DFT results

r2SCAN run on Ba3HfTi2O9 (Cmm2), neutral O vacancy (next to 2 Hf), 30-atom cell, from the pure elements (remark: doubtful: it includes the strain energy of another functional's geometry) finished: formation enthalpy = 7.24 eV
r2SCAN run on ordered Sn0.5Ge0.25Si0.25O2 (#35), neutral missing oxygen atom (site 3 of 4), vs. pure elements, 24 atoms/cell (remark: doubtful: it includes the strain energy of another functional's geometry) finished: formation enthalpy = 4.32 eV
WC run on ordered Na0.5Li0.5Ba3N (#187), neutral barium self-interstitial, vs. pure elements, 30 atoms/cell (remark: doubtful: it includes the strain energy of another functional's geometry) finished: formation enthalpy = 1.11 eV
LDA run on InGaAsSb (R3m), neutral Sb interstitial, 28-atom cell, from the pure elements (remark: doubtful: it includes the strain energy of another functional's geometry) finished: formation enthalpy = 1.18 eV
PBE run on HfTi2NbN4 (Pmm2), neutral Ti vacancy (site 2 of 2), 32-atom cell, from the pure elements (remark: doubtful) finished: formation enthalpy = 2.36 eV
PET-OMat-S (machine-learned potential) run on AlGaP2 (P-4m2), neutral Ga vacancy (site 2 of 2), 24-atom cell, from the pure elements finished: formation enthalpy = 4.35 eV
revPBE run on GeO6Si2 (#5), neutral silicon on the germanium site, vs. pure elements, 36 atoms/cell (remark: doubtful: it includes the strain energy of another functional's geometry) finished: formation enthalpy = -3.38 eV
r2SCAN+rVV10 run on MgSnO2 (Pm), neutral Sn interstitial, 24-atom cell, from the pure elements (remark: doubtful: it includes the strain energy of another functional's geometry) finished: formation enthalpy = 1.64 eV
PBE run on NTi, neutral hydrogen interstitial defect, 32-atom host supercell, Ti-rich regime finished: formation enthalpy = 2.40 eV
PET-OMat-S (machine-learned potential) run on AuCo3 (#221), neutral gold on the cobalt site, 32-atom host supercell, Co-rich regime finished: formation enthalpy = -0.12 eV
PET-OMat-S (machine-learned potential) run on pyrite-type As2Pd, neutral palladium self-interstitial, 24-atom host supercell, As-rich regime finished: formation enthalpy = 2.54 eV
WC run on ordered Hg0.75Zn0.25Se0.5Te0.5 (#1), neutral missing zinc atom, vs. pure elements, 32 atoms/cell (remark: doubtful: it includes the strain energy of another functional's geometry) finished: formation enthalpy = 1.76 eV